Computed values

RPA@r2SCAN run on ordered Ge₀.₃₇₅Si₀.₆₂₅ (I4̄2m) finished: formation energy = 0.0 eV/atom
r²SCAN run on InZrPd₂ (P4/mmm) (remark: doubtful: it includes the strain energy of another functional's geometry) finished: formation energy = -0.7 eV/atom
r²SCAN run on NiCo2Ga3 (P4/mmm) finished: formation energy = -0.2 eV/atom
vdW-DF-C09 run on CaMgSe₂ (R3̄m) finished: formation energy = -1.8 eV/atom
HSE run on NaMgAs (P6̄m2) finished: formation energy = -0.5 eV/atom
r2SCAN+rVV10 run on SrBaO4 (C2/m) (remark: doubtful: it includes the strain energy of another functional's geometry) finished: formation energy = -2.2 eV/atom
r²SCAN run on TaGaSCl₄ (C2) (remark: doubtful: it includes the strain energy of another functional's geometry) finished: formation energy = -1.2 eV/atom
GGA-PBEsol run on BiInSe₂ (R3̄m) finished: formation energy = -0.4 eV/atom
r²SCAN run on RbHI2 (I4/mcm) finished: formation energy = -1.0 eV/atom
WC run on LuZr₃N₄ (Cmmm) (remark: doubtful: it includes the strain energy of another functional's geometry) finished: formation energy = -1.9 eV/atom
WC run on LaPtZn (P-6m2) finished: formation energy = -0.8 eV/atom
MS2 run on Pb₂ClF₅ (I4mm) (remark: doubtful: it includes the strain energy of another functional's geometry) finished: formation energy = -1.9 eV/atom